According to MACE-MPA-0 (machine-learned potential), AlN2Sc [P4/mmm] has a G_VRH of 152.6 GPa, a Young's modulus (Voigt–Reuss–Hill average) of 373.1 GPa, a stiffness matrix element C11 of 460.8 GPa, a stiffness matrix element C12 of 77.42 GPa, a stiffness matrix element C13 of 146.4 GPa and a stiffness matrix element C33 of 359.9 GPa.

According to PBEsol, GeN4Si2Zn [I-4] has a formation energy per atom of -0.54 eV/atom.

At the SevenNet-l3i5+D3(BJ) (machine-learned potential) level, Hf3TiS8 [P2/m] shows a formation energy per atom of -1.62 eV/atom.

According to LDA, As3In4N [Pmm2] (+2% biaxial strain in the (010) plane, other dimensions held) (remark: doubtful: the average over energy may be far from the value at the Fermi level itself, and can even change the other way) has a density of states within about 0.2 eV of the Fermi energy of 0.054 states/eV per atom.

At the MACE-MPA-0 (machine-learned potential) level, MnTe (manganese monotelluride) [P63/mmc] (-1% uniaxial strain along [11-20]) (remark: not the ground state) shows a strain energy per atom of 0.340 meV atom⁻¹ and a uniaxial stress (tension positive) of -0.455 GPa.

At the rev-vdW-DF2 level, BiGe2SbSe5 [R3m] (+0.5% biaxial strain in the (0001) plane) shows an out-of-plane strain ε⊥ for the (0001) orientation of -0.403 %.

According to PBEsol, C4Si3Zr [P3m1] has an average volume per atom of 11.7 Å³ per atom.

At the revTPSS level, CN2Nb2Zr [I4/mmm] shows a density of states within about 0.2 eV of the Fermi energy of 0.396 states/eV per atom.

According to LDA, LuO3Y [P63/mmc] (remark: doubtful: it includes the strain energy of another functional's geometry) has a formation energy per atom of -3.83 eV/atom.

According to PBE+D3(BJ), MoS4W [Pm] (remark: doubtful) has a CBM effective mass of 0.61 m₀.

According to PET-MAD-S 1.6 (machine-learned potential), CdGeNa2 [F-43m] (remark: without LO-TO splitting) has a top zone-centre optical mode of 194 cm⁻¹.

At the PET-OMat-S (machine-learned potential) level, Ba2Co2F2OS2 [I4/mmm] shows a stiffness matrix element C44 of 32.04 GPa.

According to HSE06, GeSi [Cm] (+0.8% biaxial strain in the (010) plane) has a theoretical lowest direct bandgap of 1.615 eV.

According to PBE, MgO5Zr2 [Cmcm] (remark: doubtful: it includes the strain energy of another functional's geometry) has a formation energy per atom of -3.24 eV/atom.

At the SCAN level, BInP2 [R3m] (remark: doubtful: it includes the strain energy of another functional's geometry) shows a formation energy per atom of 0.07 eV/atom.

At the PBEsol level, CrHf2N4Ti [P2/m] shows a magnetic moment per atom of 0.14 μ_B/atom.